Computed values

Task: estimate the spin-polarised G₀W₀@r2SCAN result for Cs2NiO2 (I4/mmm, #139) (start: r²SCAN).
Answer: lowest empty d level relative to the conduction band minimum (G0W0 on top of r²SCAN) 0.00 eV

Task: estimate the spin-polarised G₀W₀@r2SCAN result for α-Fe2O3 (R-3c) (start: r²SCAN).
Answer: lowest empty d level relative to the conduction band minimum (G0W0 on top of r²SCAN) 0.00 eV

Q: What does spin-polarised G₀W₀@r2SCAN give for copper metavanadate (P-1, #2) (start: r²SCAN)?
A: The lowest empty d level relative to the conduction band minimum (G0W0 on top of r²SCAN) is 0.00 eV.

Q: What does spin-polarised G₀W₀@r2SCAN give for SrV2O5 (Pmmn, #59) (start: r²SCAN)?
A: The lowest empty d level relative to the conduction band minimum (G0W0 on top of r²SCAN) is 0.00 eV.

Q: What does spin-polarised G₀W₀@r2SCAN give for ZrVO4 (P2/c, #13) (start: r²SCAN)?
A: The lowest empty d level relative to the conduction band minimum (G0W0 on top of r²SCAN) is 0.00 eV.

Task: estimate the spin-polarised G₀W₀@r2SCAN result for V2SiO5 (Fddd, #70) (start: r²SCAN).
Answer: lowest empty d level relative to the conduction band minimum (G0W0 on top of r²SCAN) 0.00 eV

Q: What does spin-polarised G₀W₀@r2SCAN give for PbVO3 (P4mm, #99) (start: r²SCAN)?
A: The lowest empty d level relative to the conduction band minimum (G0W0 on top of r²SCAN) is 0.00 eV.